Simulation summary

formula, symmetry, system, functional, remark, result
C54 TiSi2, Fddd, Sc on Ti's site, r²SCAN, not checked against measurements, lowest principal value of the elastic dipole (positive if it expands the crystal) 5.2 eV; middle principal value of the elastic dipole (positive if it expands the crystal) 6.1 eV; highest principal value of the elastic dipole (positive if it expands the crystal) 8.4 eV
non-crystalline Si₃N₄ functionalized with NH₂ at 4.3 groups/nm² and NH at 4.3 groups/nm², -, "C atom (in C5HF6O2, which has no bond to the surface; bonded to O and 2 C; one of 2 alike) of reacted hexafluoroacetylacetone (enol) (split into C5HF6O2 (with no bond to the surface) and H (on N)), coverage 0.86 per nm²", r²SCAN on r²SCAN+rVV10 geometries, "one small patch, and a learned potential made the glass; the surface is metastable, as it has a lower form; other products may be lower", Bader charge of C (ground state) 0.93 e
"bare NiSi(010), in the setting Pnma, whose b is the shortest axis", -, "reaction SiMe3(NMe2) → C5H14NSi* + H* (by C-H scission; SiMe3(NMe2) = (dimethylamino)trimethylsilane), 1.13 nm² cell", r²SCAN+rVV10, not checked against measurements; the slab has a lower form, "reaction energy (from the separated reactants to the adsorbed products, with the surface annealed) -1.09 eV"
"α-quartz SiO2(0001) with 9.7 geminal silanols per nm², after adsorbing 2.8 HF per nm²", -, "removal of one surface atom as SiF4(g), 1.44 nm² cell", r²SCAN+rVV10, not checked against measurements; an upper bound, "removal energy (at the easiest site found, with any ligands taken from the surface) 13.64 eV"
a-InGaZnO (In:Ga:Zn = 3:1:1), -, "O atom (bonded to 2 In, 1 Ga and 1 Zn; 3.13 Å from the defect) at an O vacancy holding one H (charge +1; as H on metal; the missing O was bonded to 2 In and 1 Zn; nearest metals In at 1.8 Å, Zn at 1.9 Å, In at 2.1 Å, In at 3.3 Å and Zn at 3.4 Å)", HSE06 on r²SCAN geometries, such values missed their lab check; a learned potential made the glass; includes a lasting rearrangement of the glass, quadrupole coupling C_Q of ¹⁷O -2.47 MHz
gaseous tris(acetylacetonato)aluminium (Al(acac)3), -, "C atom (bonded to 3 H and C; one of 6 alike), isolated molecule", HSE06 ΔSCF on r²SCAN+rVV10 geometries, "its lab check passed, but lacked some of these elements", "core-level C 1s binding energy (from the vacuum level, calibrated to one measured line) 290.49 eV; core-level C 1s binding-energy shift (relative to C bonded to 4 H in gaseous CH4) -0.36 eV"
the aqueous cleavage of the Si-Cl bond of SiCl3-Cl by water (helped by HF), -, "3 further explicit waters, etchant at 1 mol/L, associative path", r²SCAN-D4/SMD//B3LYP-D4, this method missed its lab check; the change with temperature is unreliable, "log10 of the Eyring rate per bond in s⁻¹ (80 °C, 1 mol/L of etchant) 3.6"
rupture of the Si–N linkage upon HF₂⁻ attack on Si(NH₂)₂F–NHSiH₃ (a molecular model of silicon nitride) in aqueous media, -, "3 further explicit waters, etchant at 1 mol/L, associative path", DLPNO-CCSD(T)/CBS//B3LYP-D4 plus ωB97M-V/SMD solvation, "this method missed its lab check; probably overstates the barrier, as another protonated group would leave first; another path, with a much lower barrier, may be taken instead; ωB97M-V's Si-N barriers are far below those from measured etch rates", "Gibbs energy barrier at 25 °C (largest rise from the reactants or any minimum reached first) 58.2 kJ/mol; log10 of the Eyring rate per bond in s⁻¹ (25 °C, 1 mol/L of etchant) 2.6"
Cl at the Σ5 (210)[001] symmetric tilt grain boundary in fcc Ir, -, 1.21 solute atoms per nm², r²SCAN, this method missed its lab check, segregation energy from its most stable site in bulk Ir (negative if bound) (most stable site) -2.00 eV
model 2 of the SiO₂/Si(001) interface, -, Si atom (bonded to 2 O at 1.61 to 1.62 Å and 2 Si at 2.42 to 2.45 Å; 0.6 Å from the defect's centre; 1.3 Å into the Si from the interface) at a regular Si-Si bond with added Cl (charge -1; 1.1 Å into the Si from the interface) in a stack, r²SCAN ΔSCF on HSE06 geometries, atoms' shifts narrowly missed their lab check; one small model of the interface; the passivant doesn't stay bonded at the defect; the frozen core made Si's shifts 12% too large in test molecules, core-level Si 2p binding-energy shift (relative to the mean line inside the Si without the defect) 1.34 eV
gas-phase dissociative ionization e⁻ + GeEtCl → GeCl + C2H5⁺ + 2 e⁻, -, -, r²SCAN-D4//ωB97X-D3(BJ), not checked against measurements, thermochemical threshold energy at 0 K 10.61 eV
clean (110) facet of Mo, -, "reaction MoO2Cl2 → MoO2Cl* + Cl* at a full inhibitor layer of butylphosphonic acid (bound by BuPO3H2 → PC4H10O3* + ½ H2; 5.9 per nm²), less one molecule per cell,, 1.54 nm² cell", r²SCAN+rVV10, the reference layer relaxed to a lower form, Bader charge of the reacting Cl atom at the transition state -0.59 e